Simulation summary

- stannite-type CZGSe, Ru on the Cu site, 1 in 8: PET-OMat-S (machine-learned potential) substitution energy E<sub>sub</sub> 1.9 eV
- Co<sub>5</sub>Pt<sub>6</sub>Cu (Cmmm, orthorhombic): r2SCAN (remark: without LO-TO splitting) highest phonon wavenumber at q = 0 (without LO–TO splitting) 255 1/cm
- Rh6Sn6SbS5 (P1), close pair: r²SCAN+rVV10 energy of the pair relative to the two isolated defects -0.281 eV
- Sc4Ni2ZnGa (R-3m), Li substituting for Ni, 1 in 8: PBEsol electronic density of states near the Fermi level (within about 0.4 eV) 0.721 states/eV per atom
- CuSnSb (P3m1), (11-20) surface, 6.1 Å film: r2SCAN (remark: doubtful) electronic density of states near the Fermi level (within about 0.2 eV) 0.348 states/eV per atom
- BaIrGa2 (R-3m): PBEsol volume 23 Å³/atom
- ordered Ba<sub>0.75</sub>Ca<sub>0.25</sub>O (Pm-3m, cubic): PBEsol ΔH<sub>f</sub> -2.6 eV/atom
- Sc<sub>2</sub>MnGe<sub>2</sub> (P4/mbm, tetragonal): HISS (remark: not the ground state) electronic density of states near the Fermi level (within about 0.4 eV) 0.312 states/eV per atom, spin polarisation near the Fermi level -13.27 %, largest atomic spin magnetic moment 4.467 Bohr magnetons
- FePt<sub>4</sub>Pd<sub>4</sub> (I4/mmm, tetragonal), (100) facet, 8.2 Å film: MS1 electronic density of states near the Fermi level (within about 0.2 eV) 1.187 states/eV per atom, spin polarisation near the Fermi level -9.84 %, largest atomic spin magnetic moment 3.500 Bohr magnetons
- SrWO<sub>4</sub> (strontium tungstate) (C2/c, monoclinic), Ag on the W site, 1 in 4: SOGGA11 net μ<sub>spin</sub> per cell 3 Bohr magnetons, largest atomic spin magnetic moment 0.706 Bohr magnetons
- Ba2NiGe (R3m), (11-20) surface, 6.4 Å film: WC electronic density of states near the Fermi level (within about 0.2 eV) 1.049 states/eV per atom
- face-centered tetragonal indium: r2SCAN lattice parameter a 3.939 Å, unit-cell parameter c 3.432 Å, density 7.160 g/cm3, mean distance to the closest neighbouring atom 3.272 Å, average distance between In and its 14 nearest neighbours 3.485 Å; vs measured: a = 3.253, c = 4.946 Å (tetragonal), density = 7.31 g/cm³ (A6, 298 K)
- Nb<sub>2</sub>Co<sub>2</sub>Cu (P4/mbm, tetragonal): HSE06 calculated bandgap energy 0.0 eV
- Cd<sub>5</sub>HgS<sub>3</sub>Te<sub>2</sub>Se (Cm, monoclinic): LDA (remark: doubtful: the gap is so narrow that the bands may be inverted) reciprocal of the direction-averaged inverse hole effective mass 0.110 mₑ
- Pt<sub>5</sub>Cu<sub>4</sub> (I4/mmm, tetragonal): MACE-MPA-0 (machine-learned potential) Voigt–Reuss–Hill shear modulus 60.92 GPa, Hill-averaged Young's modulus 165.4 GPa, single-crystal elastic constant C11 316.0 GPa, single-crystal elastic constant C12 114.2 GPa, single-crystal elastic constant C13 165.5 GPa, single-crystal elastic constant C33 225.6 GPa
- Cu<sub>2</sub>HgSiSe<sub>4</sub> (Pmn2<sub>1</sub>, orthorhombic), Ti on the Hg site, 1 in 4: r²SCAN+D3(BJ) calculated largest energy gap near the Fermi level 0.329 eV, calculated electronic gap between occupied and empty levels 0.000 eV
- LaFeSi<sub>2</sub> (R-3m, rhombohedral), (11-20) facet, 3.9 Å film: PBEsol γ<sub>surf</sub> 1.6 J/m^2
- Zr4Bi3 (I-43d), Sb substituting for Bi, 1 in 12: PBEsol substitution energy E<sub>sub</sub> -0.8 eV
- Zr<sub>4</sub>BN<sub>2</sub> (Cmcm, orthorhombic), F on the N site, 1 in 12: LDA electronic density of states near the Fermi level (within about 0.4 eV) 0.441 states/eV per atom
- Cd<sub>4</sub>SnS<sub>3</sub>Te<sub>2</sub> (Cm, monoclinic), neutral missing Cd atom (site 2 of 4), 30-atom cell, from the pure elements: PBEsol formation energy E<sub>f</sub> 0.9 eV
- ordered Cd<sub>0.5</sub>Zn<sub>0.5</sub>O (Cmc2<sub>1</sub>, orthorhombic), (010) facet, 12.6 Å film: HSE06 E<sub>vac</sub> − E<sub>CBM</sub> 4.8 eV
- SrIn<sub>8</sub> (I4/mmm, tetragonal), neutral native Sr interstitial, 27-atom cell: LDA (remark: doubtful: the cells may differ in a second way, such as a distortion that only some of them made, so their differences needn't come from the stated change) electronic density of states near the Fermi level (within about 0.4 eV) 0.442 states/eV per atom
- Pb<sub>4</sub>GeTe<sub>5</sub> (I4, tetragonal), (110) facet, 7.1 Å film: HSE06 mean distance to the closest neighbouring atom 2.956 Å, distance between the top and bottom atomic planes of the slab 5.379 Å, minimum interatomic distance 2.779 Å
- Cu<sub>2</sub>NiAl<sub>3</sub> (P4/mmm, tetragonal): r2SCAN density 5.925 g/cm3, mean distance to the closest neighbouring atom 2.512 Å
- PdAgO3 (Cmmm), S substituting for O (3-fold site), 1 in 18: HSE06 electronic density of states near the Fermi level (within about 0.4 eV) 0.242 states/eV per atom
- Zn<sub>2</sub>TiO<sub>4</sub> (zinc orthotitanate) (P4<sub>3</sub>22, tetragonal), As on the Zn site (6-fold site), 1 in 8: HSE06 (remark: doubtful: the cell isn't fully relaxed) substitution energy E<sub>sub</sub> 3.1 eV
- Sc<sub>2</sub>Mn<sub>2</sub>CSi<sub>2</sub> (I4/mmm, tetragonal), (100) facet, 9.4 Å film: PBEsol electronic density of states near the Fermi level (within about 0.2 eV) 0.804 states/eV per atom, spin polarisation near the Fermi level -6.14 %, largest atomic spin magnetic moment 1.455 Bohr magnetons
- Sc2Se3 (P21/m), (010) surface, 5.7 Å film: HSE06 E<sub>vac</sub> − E<sub>VBM</sub> 5.9 eV
- Fe<sub>3</sub>ZnAl<sub>4</sub> (P4/mmm, tetragonal): r2SCAN (remark: doubtful) electronic density of states near the Fermi level (within about 0.4 eV) 0.526 states/eV per atom, spin polarisation near the Fermi level -2.27 %, largest atomic spin magnetic moment 2.434 Bohr magnetons
- Rb3LaCl6 (C2/m), (010) surface, 12.0 Å film: r2SCAN calculated direct gap E<sub>g</sub>,dir 4.805 eV
- TiSn<sub>2</sub>S<sub>2</sub>Se<sub>4</sub> (Cm, monoclinic): r²SCAN+D3(BJ) calculated largest energy gap near the Fermi level 0.330 eV, calculated electronic gap between occupied and empty levels 0.330 eV
- Cd<sub>3</sub>Zn<sub>3</sub>S<sub>4</sub>Se<sub>2</sub> (C2, monoclinic), (100) facet, 6.0 Å film: r2SCAN E<sub>vac</sub> − E<sub>VBM</sub> 6.1 eV